We ran r²SCAN on Mg2AgAu4In (#166) and found that its mean interband ε2 from 800 to 2500 nm is 38.
When SmNiP (P63/mmc) is calculated with r²SCAN, the mean interband ε2 from 800 to 2500 nm is 19.
When Pd9Zn2Sb (#123) is calculated with r²SCAN, the mean interband ε2 from 800 to 2500 nm is 45.
When Pt12In3Al (P4/mmm) is calculated with r²SCAN, the mean interband ε2 from 800 to 2500 nm is 26.
We ran r²SCAN on Sc3Rh5Si2 (#127) and found that its mean interband ε2 from 800 to 2500 nm is 31.
When Sc2IrPtIn4 (#38) is calculated with r²SCAN, the mean interband ε2 from 800 to 2500 nm is 27.
We ran r²SCAN on Sc3TaCo4 (#47) and found that its mean interband ε2 from 800 to 2500 nm is 19.
We ran r²SCAN on SrNiAs (#194) and found that its mean interband ε2 from 800 to 2500 nm is 14.
When ScTaAl2 (#123) is calculated with r²SCAN, the mean interband ε2 from 800 to 2500 nm is 34.
We ran r²SCAN on LaRhGe3 (#107) and found that its mean interband ε2 from 800 to 2500 nm is 30.
We ran r²SCAN on Y3RhPd2Sn3 (#189) and found that its mean interband ε2 from 800 to 2500 nm is 14.
We ran r²SCAN on LuZrSb (#139) and found that its mean interband ε2 from 800 to 2500 nm is 26.
When Ca2ScHfBi4 (#10) is calculated with r²SCAN+rVV10, the mean interband ε2 from 800 to 2500 nm is 16.
We ran r²SCAN on ScAu2Al (P63/mmc) and found that its mean interband ε2 from 800 to 2500 nm is 26.
When La4GeAs2Se (#10) is calculated with r²SCAN+rVV10, the mean interband ε2 from 800 to 2500 nm is 14.
We ran r²SCAN on Hf4TlInC2 (#187) and found that its mean interband ε2 from 800 to 2500 nm is 21.